First-principles data

Crystal  Symmetry  Case  Method  Result
4H-SiC  P63mc  Mo on Si's site, 4H polytype, charge +1, spin 1/2, on the quasi-cubic site of Si, about Cs symmetry  HSE06 hybrid DFT  total spin population on the C atoms 0.08 electrons; total spin population on the Mo atoms 0.79 electrons; total spin population on the Si atoms 0.13 electrons
C  Fd-3m, No. 227  O-Ge pair (O_C–Ge_C), charge +1, spin 1/2, about Cs symmetry  PBEsol on HSE06 geometries  total spin population on the C atoms 0.90 electrons; total spin population on the Ge atoms 0.01 electrons; total spin population on the O atoms 0.09 electrons